cubic perovskite yttrium orthoaluminate / WC / hole effective mass (harmonic mean over directions) 0.730 m0
ordered MgSe$_{0.4}$Te$_{0.6}$ (R$\bar{3}$m, no. 166) / PBE (remark: doubtful: the cell isn't fully relaxed) / hole effective mass (harmonic mean over directions) 0.587 m0
magnesium cadmium zinc sulfide Mg$_2$CdZnS$_4$ (R$\bar{3}$m, no. 166) / PBEsol (remark: doubtful) / hole effective mass (harmonic mean over directions) 1.048 m0
ZrHfSi$_2$O$_8$ (I$\bar{4}$m2, no. 119), shear strain of +4.5% between the [110] and [001] directions / PBE (remark: doubtful) / hole effective mass (harmonic mean over directions) 2.306 m0